Simulation summary

1. In4Sb3Se (space group Pmm2): mBEEF average DOS within approximately ±0.2 eV of the Fermi level 0.429 states/eV per atom
2. Ta2PdSi2 (space group P4/mbm): SevenNet-l3i5 (machine-learned potential) bulk modulus 187 GPa
3. Ta₂Cr₃Fe (space group R3̄m): LDA magnetization M 0.26 μB/atom
4. SnH3BrClF (space group Pnma): DD-RSH-CAM theoretical electronic band gap 6.32 eV
5. Sr2SnH8 (space group C2/m), +2% biaxial strain in the (001) plane: GGA-PBEsol volume per atom 14.6 Å³/atom
6. RaAgSF (space group P4/nmm): GGA-PBEsol E_f -2.00 eV per atom
7. Zr₂VSi₂ (space group P4/mbm): GGA-PBEsol volume per atom 16.6 Å³/atom
8. RbYO₂ (space group R3̄m), +2.25% shear strain between [11-20] and [1-100]: GGA-PBEsol (remark: doubtful) effective mass of electrons 0.58 m₀
9. In2BiS (space group R-3m): r²SCAN average DOS within approximately ±0.2 eV of the Fermi level 0.408 states/eV per atom
10. ordered Ge₀.₅Si₀.₅O₂ (space group Fdd2), +3% uniaxial strain along [001]: GGA-PBEsol mh* (harmonic average over directions) 2.195 m₀, total energy per atom referenced to zero strain 2.816 meV atom⁻¹, uniaxial stress (+ tensile, − compressive) 2.095 GPa
11. Zr2TiCu3 (space group P4/mmm): WC average DOS within approximately ±0.2 eV of the Fermi level 1.326 states/eV per atom, spin polarization around the Fermi energy 0.24 %, maximum local spin moment 0.377 μB
12. Cu₂GeSSe₂ (space group Cmc2₁): GGA-PBEsol (remark: doubtful: the gap is so narrow that the bands may be crossed or inverted) theoretical electronic band gap 0.11 eV
13. Co₃Ni₄ (space group I4/mmm), +0.8% uniaxial strain along [001]: GGA-PBEsol theoretical electronic band gap 0.00 eV
14. B₆N₃As₂Sb (space group Cm): GGA-PBEsol E_f 0.10 eV per atom
15. AgCl₃ (space group R3̄m): optB88-vdW theoretical Eg (direct) 0.351 eV
16. CClSb (space group I4mm), at 1.5 GPa: rVV10 stiffness matrix element C44 -4.75 GPa
17. BeCd₅Se₆ (space group P3m1): HSE06 volume per atom 27.1 Å³/atom
18. NbMoCr₂C₂ (space group Pm): r²SCAN average DOS within approximately ±0.2 eV of the Fermi level 0.759 states/eV per atom, Voigt–Reuss–Hill shear modulus 136.8 GPa, Young's modulus E in the Hill approximation 352.2 GPa, Voigt-Reuss-Hill Poisson ratio ν_VRH 0.288, polycrystalline longitudinal sound velocity 7.747 km/s, transverse elastic wave velocity in the polycrystal 4.230 km/s
19. Mg₂ScWO₆ (space group R3), R3 order with 75% unlike pairs: r²SCAN average DOS within approximately ±0.4 eV of the Fermi level 0.558 states/eV per atom, energy relative to the R3 ordering with 100% unlike pairs 7.631 meV atom⁻¹
20. Sn2ZnCdTe4 (space group P3m1), +1% biaxial strain in the (0001) plane: r²SCAN+rVV10 (0001) out-of-plane strain -0.555 %
21. LiBi2NbSe6 (space group C2/m): HSE06 theoretical electronic band gap 0.91 eV
22. GeSeTe (space group P1): r²SCAN+D3(BJ) lattice constant a 3.858 Å, lattice constant b 6.472 Å, cell parameter along the c axis 7.583 Å, ρ_calc 5.130 g cm⁻³, average distance from each atom to its closest neighbor 2.451 Å [experiment: GeSeTe (β): density 5.2 g/cm³ (phase obtained by shock compression)]
23. beta-InSe, started as P63/mmc: PET-MAD-S 1.6+D3(BJ) (machine-learned potential) volume per atom 29.5 Å³/atom
24. SnGa4Te7 (space group Pc): GGA-PBEsol effective mass of electrons 0.30 m₀